RPBE gives interstitial O at the coincidence interface of NiAl(110) with O-terminated α-quartz SiO2(0001) (1 solute per 1.74 nm², 15:8 surface unit cell match, twist angle 30°, SiO₂ strain 2.9% and 0.8%) (remark: the same calculation in r2SCAN missed its lab check; an idealized interface, with no sites tried inside the SiO2; the partner has distorted; the fracture surfaces are metastable; the conductor would break within itself first; the bare oxygen-rich face may have a lower form) a change in Griffith work of interfacial separation per solute atom (Rice-Wang, negative if embrittling), solute on the NiAl fracture surface of -0.96 eV.

DFT (PBEsol) predicts that Si at the Mo(110)/TiN(111) coincidence interface with Ti-terminated TiN (1 solute per 0.98 nm², 14:13 surface unit cell match, twist angle 0.8°, TiN strain 0.2% and -2.7%) (remark: the same calculation in r2SCAN missed its lab check; an idealized interface, with no sites tried inside the TiN) has an effect of solute on work of separation, per solute atom, Rice-Wang (positive = cohesion-enhancing, negative = embrittling), Mo-side fracture surface carrying the solute of -0.67 eV.

r2SCAN meta-GGA predicts that Si substituting for Al at the Σ5 (310)[001] symmetric tilt grain boundary in θ-CuAl2 (one solute atom per 0.91 nm²) (remark: not checked against measurements) has a ΔW_sep per solute atom (Rice-Wang), solute at the most stable site of either fracture surface, negative for embrittlement of -0.26 eV, an areal change in separation energy caused by the solute, for the most favorable site on either fracture surface of -0.05 J/m2 and a surface segregation energy from a substitutional site in bulk CuAl₂, solute at its most stable site on either fracture surface (negative if bound) of -0.48 eV.

DFT (PBEsol) predicts that Ni solute atom at the Σ9 (114) symmetric tilt grain boundary about the [1-10] axis in body-centred cubic W (one segregated atom for every 0.85 nm² of boundary) (remark: only its sign in r2SCAN was checked against measurements) has a ΔW_sep per solute atom (Rice-Wang), solute at the most stable site of either fracture surface, negative for embrittlement of -0.45 eV.